Calculated properties

crystal	system	method	remark	result
otherwise clean Si0.5Ge0.5(001)-(2×1) strained to the Si lattice constant (−2.0%)	reaction PH* → P* + H* (decomposition of an adsorbed fragment; the group's H moves to a surface Si atom that is two bonds from its site) bridging the two atoms of one dimer (Si and Si), surface supercell of 2.36 nm²	r2SCAN+rVV10	one random arrangement of the alloy	R(H-Si) in the transition-state geometry, new bond 1.68 angstrom; transition-state interatomic distance of the P–H bond broken in the reaction 2.06 angstrom; minimum possible magnitude of the imaginary frequency at the saddle point 731 cm⁻¹
otherwise clean Si(001)-2×1, with one C atom in the nearest like top site that isn't bonded to the site	reaction SiH2* → SiH* + H* (decomposition of an adsorbed fragment; the group's H moves to a surface Si atom that is bonded to its site) bridging neighbouring atoms of two dimers in one row (Si and Si), 2.36 nm² cell	r2SCAN+rVV10	-	R(H-Si) in the transition-state geometry, new bond 1.78 angstrom; transition-state interatomic distance of the Si–H bond broken in the reaction 1.72 angstrom; minimum possible magnitude of the imaginary frequency at the saddle point 231 cm⁻¹
otherwise adsorbate-free Si(001)-(2×1)	reaction PH* → P* + H* (decomposition of an adsorbed fragment; the group's H moves to a surface Si atom that is two bonds from its site) bridging the two atoms of one dimer (Si and Si), surface supercell of 2.36 nm²	r2SCAN+rVV10	-	R(H-Si) in the transition-state geometry, new bond 1.68 angstrom; transition-state interatomic distance of the P–H bond broken in the reaction 2.05 angstrom; minimum possible magnitude of the imaginary frequency at the saddle point 770 cm⁻¹
chlorine-terminated Si(001)-2×1 surface with one phosphorus atom just beneath the reaction site	reaction H2(g) + Cl* → H* + HCl(g) (exchange with a surface group; the two bonds swap partners) at a surface Si atom, surface supercell of 2.36 nm²	r2SCAN+rVV10	-	R(H-Si) in the transition-state geometry, new bond 1.72 angstrom; R(H-Cl) in the transition-state geometry, new bond 1.76 angstrom; R(H-H) in the transition-state geometry, bond broken 0.88 angstrom; transition-state interatomic distance of the Si–Cl bond broken in the reaction 2.71 angstrom; minimum possible magnitude of the imaginary frequency at the saddle point 641 cm⁻¹